Simulation summary

the gas-phase reaction CH3CH2SH + SiH(NH2)3 → H2 + Si(NH2)3(SCH2CH3), second reactant: a molecular model of a hydride on nitride; surface modeled: silicon nitride by CCSD(T)//ωB97X-D3(BJ) (remark: not checked against measurements) => ΔH of reaction at 298 K -55.0 kJ/mol
amorphous InGaZnO4 (cooled at 270 K/ps), O atom (bonded to 2 In and 1 Ga; 2.76 Å from the defect) at an O vacancy holding one H (charge -1; as H on metal; the missing O was bonded to 2 In, 1 Ga and 1 Zn; nearest metals In at 1.9 Å, Ga at 1.9 Å, Zn at 2.0 Å, In at 2.7 Å and Ga at 3.6 Å) by HSE06 on r2SCAN geometries (remark: such values missed their lab check; a learned potential made the glass; it may ionize in a larger cell; metals trap two of the electrons, and in HSE06 such forms are almost never as stable as charge +1) => C_Q (e²qQ/h) of ¹⁷O 6.76 MHz
clean (110) facet of W, reaction HfI4 → HfI3* + I* at a full inhibitor layer of pyridine (bound by pyridine → C5H4N* + ½ H2; 4.7 per nm²), 1.48 nm² cell, gas at 10 Pa by transition-state theory on r2SCAN+rVV10 (remark: not checked against measurements; from a constrained structure, not a true saddle; the inhibitors move aside, over an unknown barrier; with estimated vibrations) => activation energy of the reaction from the adsorbed state, from the local Arrhenius slope at 250 °C 0.54 eV, log10 of the pre-exponential factor for the reaction from the adsorbed state in s⁻¹ at 250 °C 12.1, common logarithm of the forward reaction rate coefficient (per second, from the adsorbed state) at 250 °C 6.9, log10 kr (reverse reaction, kr in s⁻¹) at 250 °C 12.2, log10 of the site-normalized forward reaction rate in s⁻¹ at 250 °C, treating the reaction as irreversible -3.3
HfAu (space group No. 129), r2SCAN structure by GGA-PBEsol => average carrier speed at the Fermi level 5.61 ×10⁵ m/s
bare Mo(110), reaction MoCl5 → MoCl4* + Cl* at a full inhibitor layer of butanal (bound by butanal → C4H7O* + ½ H2; 5.9 per nm²), 1.54 nm² cell, gas at 10 Pa by transition-state theory on optB88-vdW//r2SCAN+rVV10 (remark: not checked against measurements; each molecule is taken to wait as the bound ion; from a constrained structure, not a true saddle; the adsorbed precursor is ionized, so this holds only at about one per cell; the inhibitors move aside, over an unknown barrier; the rate leaves out the wait in a deeper state, so may be far too fast; the top may be a constrained point on the way into the layer; with estimated vibrations) => common logarithm of the forward reaction rate coefficient (per second, from the adsorbed state) at 400 °C 4.3
a-InGaZnO (In:Ga:Zn = 3:1:1), In atom (neighbours O at 2.07, 2.14, 2.15, 2.29 and 2.38 Å; H at 1.89 Å; nearest metal Zn at 2.93 Å; 1.89 Å from the defect) at interstitial H (charge -1; as H on metal; nearest metals In at 1.9 Å, In at 2.0 Å, In at 2.7 Å, Zn at 2.9 Å and In at 3.2 Å) by LAK ΔSCF on r2SCAN geometries (remark: not checked against measurements; a learned potential made the glass; usually not the lowest form at this charge; includes a lasting rearrangement of the glass; without the cell's charged background, about 0.2 eV higher per unit of positive charge) => In 3d core-level binding energy shift relative to the In average in the defect-free film -0.16 eV
glassy MgSiO3, reaction Mg-O + HF → Mg-F + H-O of one molecule with one Mg-O bond, at one 3.05 Å bond picked as typical, with the attacked Mg bonded to 5 O, and the leaving O to 2 Si at angles of 77° and 149° to the bond by PBE0-D3(BJ) on r2SCAN+rVV10 geometries (remark: a learned potential made the glass; the attacked bond doesn't fully break) => computed Eg(Γ) at the transition state 6.23 eV, computed Γ-point electronic gap of the cell in the reaction's final state 6.22 eV
one Zn atom on defect-free freestanding single-layer 1H-WSe2, where it lands by r2SCAN+rVV10 (remark: this method missed its lab check) => d⊥ from the sheet mid-plane 4.54 Å
β-Si3N4(0001) with 6.0 NH2 and 6.0 NH per nm², band of the scissor of NH2 bonded to Si (4 modes per cell) at the reacting site after the step Mo(CO)6 → Mo(CO)5* + CO, 1.5 nm² cell by GGA-PBEsol (remark: not checked against measurements; the product may have lower forms) => absolute IR intensity A per cell (E-field perpendicular to the surface) 73 km/mol
substitutional Sn on Cu sites at the θ-CuAl2 (101)[010] symmetric tilt boundary, 4.34 solute atoms per nm² by r2SCAN + Landauer transport (remark: this method missed its lab check on pure metals' clean boundaries; a lower structure of the clean boundary exists; the solute changed the boundary's structure; may not be converged) => excess specific resistance relative to the clean boundary 0.337 fΩ m², resistance-area product 1.01 fΩ m², mean electron reflection probability 49.6 %, Landauer conductance per unit area 0.4929 ×10¹⁵ S/m²
bare Al(111), etch step HF(g) → F (on 1 Al) + H (on 3 Al) (HF breaking its H-F bond), 1.10 nm² cell by r2SCAN+rVV10 (remark: not checked against measurements) => ΔE_ads before reaction (negative if bound) -0.17 eV, reaction energy ΔEr from the isolated reactants to the product -1.27 eV
electron-induced dipolar dissociation of gaseous SnHI2 into I⁻ and SnHI⁺ by PBE0-D3(BJ)//ωB97X-D3(BJ) (remark: not checked against measurements) => thermochemical reaction threshold ΔE(0 K) 7.13 eV